First-principles data

Crystal	Symmetry	Case	Method	Remark	Result
Cu	Fm3̄m, No. 225	sheared along [110] on (001), cell otherwise free to relax	r2SCAN	past the first instability in r2SCAN	minimum eigenvalue of the acoustic tensor at 14% shear strain -1.5 GPa
RuSi	Pm3̄m, No. 221	stretched equally in all directions within (100), thickness unconstrained	r2SCAN	-	stiffness of the softest long-wavelength acoustic mode at 4% biaxial strain 40.0 GPa; stiffness of the softest long-wavelength acoustic mode at 6% biaxial strain 25.6 GPa
ZrC	Fm-3m	in tension along [111], other stresses relaxed	r2SCAN	past the first instability in r2SCAN	stiffness of the softest long-wavelength acoustic mode at a tensile strain of 17.5% 31.5 GPa; stiffness of the softest long-wavelength acoustic mode at a tensile strain of 20% 10.9 GPa; stiffness of the softest long-wavelength acoustic mode at a tensile strain of 30% -66.8 GPa
Be	P6₃/mmc, No. 194	[101̄0] tensile deformation with full transverse and shear relaxation	r2SCAN	-	stiffness of the softest long-wavelength acoustic mode at a tensile strain of 17.5% 11.1 GPa
Ru	P63/mmc	in biaxial tension in (11-20), equal strains in the plane, free along its normal	r2SCAN	-	stiffness of the softest long-wavelength acoustic mode at 4% biaxial strain 141.5 GPa; stiffness of the softest long-wavelength acoustic mode at 6% biaxial strain 117.2 GPa
Co	P63/mmc	in shear on (0001) along [1-100], other stresses relaxed	PBEsol	-	minimum eigenvalue of the acoustic tensor at 8.8% shear strain 30.6 GPa
V₂AlC	P6₃/mmc, No. 194	MAX phase, [11̄00] shear in the (0001) plane with the other five stress components relaxed	r2SCAN	-	minimum eigenvalue of the acoustic tensor at 12.2% shear strain 2.1 GPa
BaZrO3	Pm-3m	cubic perovskite structure, in tension along [100], other stresses relaxed	r2SCAN	past the first instability in r2SCAN	stiffness of the softest long-wavelength acoustic mode at a tensile strain of 5% 81.7 GPa; stiffness of the softest long-wavelength acoustic mode at a tensile strain of 10% 56.9 GPa; stiffness of the softest long-wavelength acoustic mode at a tensile strain of 17.5% 20.3 GPa
SiC	P63mc	6H polytype, in tension along [0001], other stresses relaxed	r2SCAN	-	stiffness of the softest long-wavelength acoustic mode at a tensile strain of 12.5% 110.9 GPa
TaSi₂	P6₂22, No. 180	C40 crystal, shear plane (0001), shear direction [011̄0], cell otherwise free to relax	r2SCAN	-	minimum eigenvalue of the acoustic tensor at 17.5% shear strain 54.3 GPa
Al₃Sc	Pm3̄m, No. 221	L12 structure, tension along [100] at a constant pressure of 8 GPa, other stresses relaxed, stress and strain taken relative to the hydrostatic state	r2SCAN	-	stiffness of the softest long-wavelength acoustic mode at a tensile strain of 15% 0.3 GPa
GaS	P63/mmc	β-GaS-type structure, in tension along [0001], other stresses relaxed	r2SCAN+rVV10	the structure may change to another form before the highest stress	stiffness of the softest long-wavelength acoustic mode at a tensile strain of 6.2% 0.7 GPa